GGA-PBEsol predicts that IrSi in P21/c (+1.2% biaxial strain in the (001) plane) has a mean density of states in a window of roughly ±0.2 eV centred on EF of 0.088 states/eV per atom, a strain-induced change in total energy of 4.722 meV atom⁻¹ and a mean in-plane stress (negative in compression) of 4.599 GPa.
r²SCAN gives CsK2TlCl4 in P2/m, No. 10 a strong-absorption onset (α = 10 μm⁻¹) of 4.907 eV, a reflectance (589 nm) of 7.274 %, an index of refraction n for 589 nm light of 1.739, an absorption index k at 589 nm of 0.000, an index of refraction n for 193 nm light of 1.519 and an absorption index k at 193 nm of 0.864.
EAM (force field) predicts that Fe5Co5PtNi in Imm2, No. 44 has a volume per atom of 11.4 Å^3/atom.
MACE-MPA-0 (machine-learned potential) gives H-type lanthanum disilicate in P-1, No. 2 (uniaxial strain ε = +1.6% along [010]) a strain-induced change in total energy of 1.483 meV atom⁻¹ and a tension-positive uniaxial stress of 2.159 GPa.